C40 VSi$_2$, biaxial ε$_∥$ = +0.5%, (11$\bar{2}$0) plane by r²SCAN → density of electronic states g(E) within roughly 0.2 eV on either side of the Fermi level 0.552 states/eV per atom, strain energy 0.940 meV per atom, mean in-plane stress (negative in compression) 2.401 GPa
Cu$_5$AgP (P4/mmm) by revTPSS → density of electronic states g(E) within roughly 0.2 eV on either side of the Fermi level 0.321 states/eV per atom
SrY$_3$Mg$_4$ (P4/mmm) by r²SCAN → density of electronic states g(E) within roughly 0.2 eV on either side of the Fermi level 1.065 states/eV per atom, Hill shear modulus 21.24 GPa, Young's modulus (Voigt–Reuss–Hill average) 53.38 GPa, elastic stiffness c11 81.15 GPa, elastic stiffness c12 0.14 GPa, elastic stiffness c13 29.46 GPa
HfTiTa$_2$Si$_4$ (Pmmm), in the unit cell of HfTiV$_2$Si$_4$ by r²SCAN → density of electronic states g(E) within roughly 0.2 eV on either side of the Fermi level 0.437 states/eV per atom
Y2TaNbSn2 (P-4m2), +4.5% shear strain between [110] and [001] by r²SCAN → density of electronic states g(E) within roughly 0.2 eV on either side of the Fermi level 0.970 states/eV per atom, strain energy 7.637 meV per atom, shear stress 2.284 GPa
CdY$_2$Cu$_2$ (P4/mbm) by vdW-DF2 → density of electronic states g(E) within roughly 0.2 eV on either side of the Fermi level 0.918 states/eV per atom
Nb5W4 (I4/mmm), -1.5% biaxial strain in the (001) plane, other dimensions held by LAK → density of electronic states g(E) within roughly 0.2 eV on either side of the Fermi level 0.757 states/eV per atom
La5Ag4Cd (P4/mmm), +2% biaxial strain in the (001) plane by r²SCAN → density of electronic states g(E) within roughly 0.2 eV on either side of the Fermi level 0.935 states/eV per atom, mean in-plane stress (negative in compression) 1.163 GPa
La$_2$RhPt$_3$Si$_4$ (P$\bar{4}$m2) by BEEF-vdW (remark: doubtful) → density of electronic states g(E) within roughly 0.2 eV on either side of the Fermi level 0.577 states/eV per atom
Y$_3$Ru$_2$Zn$_4$ (C2/m), +3% equibiaxial strain in (001), other strain components zero by optB88-vdW → density of electronic states g(E) within roughly 0.2 eV on either side of the Fermi level 0.627 states/eV per atom
SnCdSSe (Pm), on the lattice of SnGeSSe by LDA → density of electronic states g(E) within roughly 0.2 eV on either side of the Fermi level 0.079 states/eV per atom
TiCo$_7$ (Fm$\bar{3}$m), biaxial ε$_∥$ = -1.5%, (001) plane by vdW-DF2 → density of electronic states g(E) within roughly 0.2 eV on either side of the Fermi level 1.386 states/eV per atom, spin polarization around the Fermi energy -27.47 %, largest single-site spin moment (m$_{max}$) 1.226 μB
TaNi$_7$ (I4/mmm), in the unit cell of TaPd$_7$ by GGA-PBEsol → density of electronic states g(E) within roughly 0.2 eV on either side of the Fermi level 1.468 states/eV per atom, spin polarization around the Fermi energy -44.91 %, largest single-site spin moment (m$_{max}$) 0.536 μB
UNCl (P4/nmm), +3% uniaxial deformation along [001], cell otherwise fixed by r²SCAN (remark: doubtful) → density of electronic states g(E) within roughly 0.2 eV on either side of the Fermi level 0.510 states/eV per atom, spin polarization around the Fermi energy 100 %
Mn2Rh3Ge (P-3m1), at 9 GPa by rVV10 → density of electronic states g(E) within roughly 0.2 eV on either side of the Fermi level 0.312 states/eV per atom, spin polarization around the Fermi energy 61.02 %, largest single-site spin moment (m$_{max}$) 3.619 μB, element-resolved orbital moment for the most magnetic element 0.026 μB
AgSn (Cmcm) by LDA → density of electronic states g(E) within roughly 0.2 eV on either side of the Fermi level 0.351 states/eV per atom, average band velocity magnitude at E$_F$ 10.60 10⁵ m/s